Calculated properties

PBEsol ΔSCF on r2SCAN+rVV10 geometries predicts that a C atom (in a molecule with no bond to the surface; bonded to 3 H and C; one of 2 alike) of intact adsorbed acetone on (101)-oriented α-cristobalite SiO2 with a single-silanol surface concentration of 4.9 × 10¹⁴ cm⁻² (surface coverage 0.61 nm⁻²) (remark: not checked against measurements) has a core-level C 1s binding-energy shift (relative to C bonded to 3 H and C in gaseous acetone) of -0.01 eV.